First-principles data

| formula | case | method | result |
|---|---|---|---|
| the transition state in the aqueous cleavage of the Si-H bond of Si-H on the dimer of a nine-atom cage cut from Si(100) and capped with H (a cluster model of silicon) by HF with H3O⁺ | 3 further explicit waters, etchant at 1 mol/L, its parts already together, direct path with no adduct; at this point: Si-F forms, Si-H breaks and H transfer | B3LYP-D4/C-PCM | Si–H distance to the leaving group 1.695 Å; imag. freq. (abs. value) 914 cm^-1; d(Si–F) of the forming bond 1.723 Å; bond angle between the attacking and departing groups 81 ° |
| reactant complex of the gas-phase reaction MoH2Cp2 + Si(NH2)(OSiH3)3 → MoH(NH2)Cp2 + SiH(OSiH3)3 | singlet; second reactant: a molecular model of an amino group on oxide; surface modeled: silicon oxynitride | ωB97X-D3(BJ) | d(Si–H) for the bond formed by the reaction 2.87 Å; Si–H Mayer BO (bond made in the reaction) 0.04 |
| the second transition state in the aqueous cleavage of the Si-H bond of SiH3-H by HF2⁻ with NH4⁺ | 3 further explicit waters, etchant at 1 mol/L, its parts already together, associative path; at this point: Si-H breaks and H transfer | B3LYP-D4/C-PCM | Si–H distance to the leaving group 1.780 Å; imag. freq. (abs. value) 580 cm^-1 |